According to r2SCAN on HSE06 geometries, Cr_Sn in rutile SnO₂ (charge 0, spin 1, about D2h symmetry, nucleus: Sn with 6 O at 2.06 to 2.08 Å, 3.69 Å from the atom with the most spin, mean of 4 alike) (remark: the isotropic part lacks core polarization) has an a_iso(¹¹⁹Sn) of -36.2 MHz and an A_dip(¹¹⁹Sn) (A∥ = A_iso + 2A_dip) of -1.28 MHz.

At the r2SCAN+rVV10 level, Mg- and Nb-codoped o-HfO₂ (Pca2₁), Mg at 3.12% and Nb at 6.25% of the cation sublattice (σ = 0, single SQS configuration, Hf₂₉Nb₂MgO₆₄) (remark: not checked against measurements) shows a unit-cell dimension a of 5.225 Å, a lattice constant b of 5.004 Å and a lattice parameter c of 5.035 Å.

At the r2SCAN meta-GGA level, a Zn atom (bonded to 4 O; 3.48 Å from the defect) at an O vacancy with one H 3.9 Å away (charge -1; as H on metal; the missing O was bonded to 4 Zn; the metals nearest to the vacant site are Zn at 1.6 Å, Zn at 1.8 Å, Zn at 1.9 Å, Zn at 2.1 Å and Zn at 2.9 Å) in a-Ga-Zn-O (cation ratio Ga:Zn = 1:2) (remark: such values missed their lab check; a learned potential made the glass; it may ionize in a larger cell; metals trap two of the electrons, and in HSE06 such forms are almost never as stable as charge +1) shows a nuclear quadrupole coupling constant C_Q of ⁶⁷Zn of 9.2 MHz and an electric-field-gradient (EFG) asymmetry η of 0.53.

According to r2SCAN+rVV10, a tetragonal P4mm PbTiO₃(001) ferroelectric capacitor with Cu(001) electrodes under short-circuit boundary conditions (16 cation planes with TiO₂ bottom and PbO top terminal layers, strained fcc Cu electrodes fitted to the film, abrupt single-domain model, polarized toward the top interface after self-switching from the opposite polarity, planes numbered in the direction of P) (remark: not checked against measurements; the electrode is strained by up to 8.7%) has a layer-resolved density of states at E_F for cation layer 7 of 6.3e-06 per eV per cation, a layer-resolved density of states at E_F for cation layer 8 of 2e-07 per eV per cation, a layer-resolved density of states at E_F for cation layer 9 of 3.8e-06 per eV per cation, a layer-resolved density of states at E_F for cation layer 10 of 2.2e-06 per eV per cation, a layer-resolved density of states at E_F for cation layer 11 of 7.9e-05 per eV per cation and a layer-resolved density of states at E_F for cation layer 12 of 0.00011 per eV per cation.

At the r2SCAN-D4//ωB97X-D3(BJ) level, the gas-phase protolysis SiH(N(CH3)2)3 + CH3SH → SiH(N(CH3)2)2(SCH3) + HN(CH3)2 shows a ΔH_rxn at 298 K of 1.3 kJ/mol.

At the non-spin-polarized r2SCAN+rVV10//rev-vdW-DF2 level, the reaction cyclo[CH(SiI)CHCHCHCH]* → cyclo[CH(Si)CHCHCHCH]* + I* on ScSi(010) (remark: the same calculation in rev-vdW-DF2 missed its lab check; these minima needn't be the lowest) shows an intrinsic forward barrier from the minimum immediately before the transition state of 0.022 eV and an E_a,rev from the local minimum directly following the TS of 1.901 eV.

At the r2SCAN meta-GGA level, Th transport along the coincidence interface of Ir(111) with TaN(0001) of WC type, N-terminated (surface cell ratio 16:13, misorientation 13.9°, ε1 = 2.7% and ε2 = 2.7% in TaN) (remark: this method missed its lab check; an idealized interface) shows an energy difference between substitutional Th and the most stable state of Th there of 0.54 eV, an E(Th_Ir + V_Ir pair) − E(most stable Th state there) of 0.00 eV and a Th interstitial(cy) energy relative to the Th ground-state configuration there of 1.13 eV.

At the ωB97M-V/C-PCM//B3LYP-D4 level, the aqueous cleavage of the Si-O bond of Si(OH)3-OH by acetic acid (associative attack at 1 molar etchant, with 3 more water molecules included explicitly) (remark: this method missed its lab check) shows a G_rel of the intermediate (adduct, 25 °C, separated reactants as reference) of 52.5 kJ/mol.

According to r2SCAN meta-GGA, Ga on Os's site in OsAl (Pm-3m) (rich limits set by the pure elements or spontaneous vacancies, ignoring other compounds) (remark: not checked against measurements) has a Ga impurity formation energy in the Os-rich limit, referenced to bulk Ga of 0.37 eV and a Ga impurity formation energy in the Al-rich limit, referenced to bulk Ga of -0.51 eV.

At the rev-vdW-DF2 level, Zr(CH3O)(MeCp)(CH3) adsorbed on Si-terminated ZrSi2(021) (axes c < a < b) shows a q_Bader(ads) of 0.10 e, an adsorption-induced work function change at a coverage of one adsorbate per 1.53 nm² of -0.74 eV and a maximum harmonic vibrational wavenumber of the adsorbate of 3147 cm-1.

According to DFT (PBEsol), a kink in the {100}-microfaceted close-packed step (A step) on the (111) surface of Rh (Fm-3m) (unreconstructed (15 13 23) stepped surface with a kink every 12.0 Å and 8.7 Å terraces, for the Rh atom having 8 neighbors inside a 3.20 Å radius) has an atomic shift from the bulk-truncated position perpendicular to the vicinal plane (positive toward the vacuum) of -0.11 Å, a mean signed deviation of bond lengths from their bulk values of -1.2 % and an ε_d − E_F (occupied states only) of -2.47 eV.

According to LAK with a full core hole on r2SCAN geometries, an O atom (neighbours Ga at 1.81 Å (which has 4 O), Zn at 1.90 Å (4 O), Zn at 1.92 Å (4 O)) in a-Ga-Zn-O (cation ratio Ga:Zn = 1:5) (defect-free, melt-quenched sample 6, broadened by 1 eV, energy scale aligned to the experimental peak of ZnO) (remark: not checked against measurements; a learned potential made the glass) has a cross section at the 1st of 3 maxima in the O K-edge NEXAFS spectrum of 1.03 Mb, a peak absorption cross section at the oxygen K edge (2nd peak out of 3) of 1.03 Mb and an absolute height of the 3rd of 3 oxygen K-edge absorption peaks of 0.42 Mb.